First-principles data

When AsInO₄ (I4₁/a, #88) is calculated with DD-r2SCANH, the calculated E_gap is 4.6 eV.
We ran HSEsol on AlGa₂P₂Sb (Cm, #8) (on the lattice of Ga2AlP2As) and found that its calculated E_gap is 1.2 eV.
We ran TASK on Ga7P2As2Sb3 (R3m) (remark: doubtful: the gap is so narrow that the bands may be crossed or inverted) and found that its calculated E_gap is 0.1 eV.
We ran HSE06 on CdSe₃TeZn₃ (R3m, #160) (on the lattice of MgZn3Se3Te) and found that its calculated E_gap is 1.5 eV.
We ran LDA on the tantalum vanadium selenide TaV₅Se₄ (Cmmm, #65) and found that its calculated E_gap is 0.0 eV.
We ran r2SCAN+SOC on the francium cesium platinum hydride Fr₃CsPt₂H₄ (Amm2, #38) (-1.5% biaxial strain in the (100) plane) and found that its calculated E_gap is 1.3 eV.
We ran HSE06+D3(BJ) on 1T-S₂Zr and found that its calculated E_gap is 1.7 eV. In experiments on it, the band gap is 1.68 eV (1T).
When Au₂S₄SiZn (Pmn2₁, #31) is calculated with HSE06, the calculated E_gap is 2.5 eV.
When the gallium aluminum arsenide GaAlAs₂ (P2₁/m, #11) (on the lattice of GaAlP2) is calculated with r2SCAN, the calculated E_gap is 0.4 eV.
We ran DD-r2SCANH on the scandium tin oxide Sc₄SnO₈ (C2/m, #12) and found that its calculated E_gap is 6.6 eV.
We ran HSE06 on AgMg2GaS4 (I-42m) and found that its calculated E_gap is 3.3 eV.
We ran HSEsol on MnRh₂Ga intermetallic (Fm3̄m, #225) (+1.5% uniaxial strain along [001], other dimensions held) and found that its calculated E_gap is 0.0 eV.